Calculated properties

Within LAK, C on O's site in a stack of amorphous ZrO₂ between TiN(001) electrodes with 5.2 more O per nm² (1.0 Å from the electrode's outer plane at interface 1, at a site bonded to 1 Ti + 2 Zr, 8.6×10¹³ per cm²) (remark: one site in one model; the defect moves or rebonds away from this site; includes another atom's leaving its site; includes a wider rearrangement of the stack; not checked against measurements) is found to have a ΔEf at the electrode Fermi energy (reference states: graphite, O₂ molecule) of 6.54 eV.
interstitial O in a stack of amorphous HfO2 and amorphous SiO2 between TiN(001) electrodes with 1.7 more O per nm² (4.2 Å from the electrode's outer plane at interface 1 (with the amorphous HfO2), in the amorphous HfO2, 8.6×10¹³ per cm²) was studied in HSE06 (remark: one site in one model; the defect moves or rebonds away from this site; includes a wider rearrangement of the stack; only one void was searched; not checked against measurements), where its defect formation energy, EF set by the metal electrode, μ from the total energy of the O₂ molecule equals -3.83 eV.
Within HSE06, C on O's site in a stack of amorphous HfO₂ between TiN(001) electrodes (8.3 Å from the electrode's outer plane at interface 1, in the amorphous HfO2, at a site bonded to 3 Hf, 8.6×10¹³ per cm²) (remark: one site in one model; includes a wider rearrangement of the stack; a lone defect's would differ; not checked against measurements) is found to have a ΔEf at the electrode Fermi energy (reference states: graphite, O₂ molecule) of 6.05 eV.
interstitial carbon in a stack of amorphous Al₂O₃ sandwiched between Ru(0001) electrodes (1.1 Å from the electrode's outer plane at interface 1, 10.5×10¹³ per cm²) was studied in LAK (remark: one site in one model; not checked against measurements), where its formation energy at the electrode's Fermi level (against graphite) equals 0.60 eV.